DFT results

Within HSE06, substitutional C on the Al site complexed with substitutional Zr on the Al site in sapphire (aluminum oxide) (charge +1, spin 1/2, about C3 symmetry, nucleus: Al with 6 O at 1.82 to 2.14 Å, 3.19 Å from the atom with the most spin, mean of 3 alike) (remark: this charge is never the stable one) is found to have a ²⁷Al nuclear quadrupole coupling constant (NQCC) of 5.28 MHz, a nuclear quadrupole coupling asymmetry η of 0.20, a Voronoi spin population of the atom of 0.006 electrons, a site-projected net spin of s character (PAW sphere) of 0.001 electrons, an integrated p spin density inside the atomic PAW sphere of 0.002 electrons and a d-projected spin magnetization within the atom's PAW sphere of 0.001 electrons. Within DD-PBE0 on HSE06 geometries, Hf on Al's site next to a vacancy of N in wurtzite AlN [P63mc] (charge -1, spin 1/2, about C1 symmetry, nucleus: Al with 3 N at 1.93 to 1.96 Å, 2.84 Å from the atom with the most spin) is found to have a ²⁷Al nuclear quadrupole coupling constant (NQCC) of -5.85 MHz and a Voronoi spin population of the atom of 0.144 electrons.